* bare Co(0001), reaction MoF6 → MoF5* + F*, 0.84 nm² cell: rev-vdW-DF2//r²SCAN+rVV10 (remark: r2SCAN+rVV10 missed its lab check on barriers) activation barrier (from the adsorbed state) 0.70 eV, transition-state energy (relative to the separated reactants) -0.52 eV